Calculated properties

[RPBE at r2SCAN's lattice] 4H-SiC, B dopant on a Si site adjacent to a vacant C site, 4H structure, charge state -1, defect point group C1: mean B–C distance (defect B to 3 C neighbours) = 1.633 angstrom